La on Ta's site in a stack of amorphous Al2O3 between TaN(001) electrodes with 4.8 more O per nm², 0.8 Å from the electrode's outer plane at interface 1, at a site bonded to 5 N + 1 O, 8.0×10¹³ per cm² | r²SCAN (remark: one site in one model; includes a wider rearrangement of the stack; only its sign was checked against measurements) | electron barrier shift (positive for an increase in effective work function): -0.13 eV
SiO₂(101) surface (α-cristobalite) bearing 4.9 OH/nm² as single silanols, reaction O-SiMe2(NMe2)* + N2O → O-SiMe(NMe2)(OMe)* + N2 (oxidant's insertion; following O-H* + SiMe2(NMe2)2 → O-SiMe2(NMe2)* + HNMe2; the grafted Si is bonded to one O of the surface), 1.63 nm² cell | transition-state theory on ωB97M-V//r²SCAN+rVV10 (remark: not checked against measurements) | common logarithm of the rate constant in s⁻¹ for the adsorbed reactant to cross the barrier at 300 °C: -11.7 | common logarithm of the rate constant in s⁻¹ for the adsorbed reactant to cross the barrier at 400 °C: -8.2
an isolated pair of neutral H and Ne atoms, lowest electronic state found, the interaction energy over the bare nuclei's repulsion | scalar-relativistic r²SCAN (remark: not checked against measurements) | φ(r = 1.2 Å): 0.0153 | φ(r = 1.3 Å): 0.0121 | φ(r = 1.4 Å): 0.00948 | φ(r = 1.5 Å): 0.00733 | φ(r = 1.6 Å): 0.00559 | φ(r = 1.8 Å): 0.00313
a Si dangling bond (backed by two Si and one O) near the interface of HfO2/SiO2 on Si(001) (model 2), 0.6 Å into the Si from interface 4, the lower (001) face of Si against SiO2 | HISS (remark: one site in one model; shallow levels aren't counted) | thermodynamically stable charge state with the Fermi level at the Si valence band maximum: 1 e | q(E_F = E_C), Si: 0.00 e
TiCl₄/m-HfO₂(1̄11) (clean surface), coverage 0.76 per nm², intact | r²SCAN+rVV10 | net atoms-in-molecules (Bader) charge on the adsorbate: -0.31 e | vacuum level shift ΔE_vac due to adsorption: 0.40 eV
gaseous SiH2Et2, name: diethylsilane | ωB97M-V//ωB97X-D3(BJ) | C 2p contribution to the hole orbital after ionisation without geometry relaxation: 62 % | H 1s contribution to the hole orbital after ionisation without geometry relaxation: 18 % | Si 3p contribution to the hole orbital after ionisation without geometry relaxation: 16 % | r_rms of the orbital vacated on vertical ionisation: 2.0 angstrom
the gas-phase reaction Ti(NMe2)3(NiPr2) → TiH(NMe2)3 + iPrN=CMe2 | transition-state theory on r²SCAN-D4//PBE0-D3(BJ) (remark: not checked against measurements) | log10 of the first-order rate coefficient at the high-pressure limit, in s⁻¹, at 200 °C: -6.4 | log10 of the first-order rate coefficient at the high-pressure limit, in s⁻¹, at 300 °C: -3.0 | log10 of the first-order rate coefficient at the high-pressure limit, in s⁻¹, at 400 °C: -0.6
Si in Fd-3m, ordered alloy with C on 1 of 16 Si sites, neutral Si15C cell of symmetry F-43m, in shear on (111) along [11-2], other stresses relaxed | PBEsol (remark: not checked against measurements; earlier instabilities weren't tested) | theoretical shear strength at the first true-stress peak: 5.99 GPa | engineering shear strain at peak shear stress: 24.5 % | relative change in theoretical shear strength compared with the undoped material: -10.7 %